a-HfO<sub>2</sub> (6.7 OH/nm²), tetraisopropoxohafnium adsorbed on a full inhibitor layer of bis(dimethylamino)dimethylsilane (bound by SiMe2(NMe2)2 + H* → SiC4H12N* + C2H7N; 1.7 per nm²), less one molecule per cell,, in-plane cell area 1.19 nm² by rev-vdW-DF2//r2SCAN+rVV10 (remark: not checked against measurements; crowded by its periodic images; includes a rearrangement of the surface; one patch of a glass that a learned potential made) → molecular adsorption energy (negative if bound) -1.49 eV